Simulation summary

Crystal  Symmetry  System  Functional  Cell volume per atom [Å³/atom]
NbTa4PtAl2  Pm  -  mBEEF  16.3
BaSrRh2O6  #156  +1.2% biaxial strain in the (0001) plane  DFT (PBEsol)  14.1